Computed values

Q: What does B3LYP-D4/C-PCM with no outer waters give for the [Sn(C2H3O2)2(OH)2(H2O)2] species in an aqueous medium (octahedral, singlet, ligand bound by 2 carboxyl O; ligand, in any protonation state: acetate)?
A: The shortest bond length from Sn to the ligand's carboxyl O is 2.111 Å, the longest bond length from Sn to the ligand's carboxyl O is 2.126 Å, the shortest bond length from Sn to hydroxide is 2.004 Å, the longest bond length from Sn to hydroxide is 2.009 Å and the bond length from Sn to water is 2.179 Å.